Calculated properties

PBEsol predicts that the band of the O-H stretch of weakly hydrogen-bonded OH bonded to Si (the lower in wavenumber of 2 such; one mode per cell) at the reacting site before the step O-H* + Hf(NEt2)4 → O-Hf(NEt2)3* + HNEt2 on α-cristobalite SiO2(101) with 4.9 single silanols per nm² (1.6 nm² cell) (remark: such values missed their lab check in r2SCAN+rVV10) has a harmonic vibrational wavenumber ν̃ of 3493 cm^-1. r2SCAN+rVV10 gives non-polar orthorhombic (Pbcn) Hf0.5Zr0.5O2 with Sr on 6.25% of the cation sites and Ta on 12.5% of the cation sites (stress-free, one quasi-random Hf13Zr13Ta4Sr2O64 cell) an average Bader charge of Ta of 3.04 e, an average Bader charge of Hf of 2.73 e, an average Bader charge of Zr of 2.69 e, an average Bader charge of Sr of 1.61 e and an average Bader charge of O of -1.34 e. transition-state theory with Eckart tunneling on r2SCAN-D4//ωB97X-D3(BJ) gives the ligand redistribution TaH2(CH3)Cl2(g) + SiH4(g) → TaH3Cl2(g) + SiH3CH3(g) (remark: not checked against measurements) a base-10 logarithm of the limiting high-pressure rate constant k∞ in cm³ molecule⁻¹ s⁻¹ at 100 °C of -26.8, a base-10 logarithm of the limiting high-pressure rate constant k∞ in cm³ molecule⁻¹ s⁻¹ at 200 °C of -24.1, a base-10 logarithm of the limiting high-pressure rate constant k∞ in cm³ molecule⁻¹ s⁻¹ at 300 °C of -22.3 and a base-10 logarithm of the limiting high-pressure rate constant k∞ in cm³ molecule⁻¹ s⁻¹ at 400 °C of -21.0. transition-state theory on r2SCAN+rVV10 predicts that one Mn atom adsorbed on the Cu(100) slab with an applied equibiaxial tensile strain of 3% (remark: not checked against measurements; the prefactor is assumed, and may be tenfold off) has an exchange rate per path with a surface atom at 25 °C of 24 s⁻¹, an exchange rate per path with a surface atom at 100 °C of 4300 s⁻¹, an exchange rate per path with a surface atom at 250 °C of 1.5e+06 s⁻¹ and an exchange rate per path with a surface atom at 400 °C of 4e+07 s⁻¹.